Simulation summary

Experimentally, ZrO2 (tetragonal, P42/nmc) has a mean surface energy of 0.9 J/m² (nanostructure, surface enthalpy, nanocrystalline samples, area from XRD crystallite size, oxide melt solution calorimetry). rigid-ion Morse (force field) gives a (100) slab of tetragonal zirconium oxide (ZrO2) (space group P4_2/nmc, No. 137) (d_slab = 5.3 Å) (remark: doubtful) a surface energy γ of 2.53 J/m2.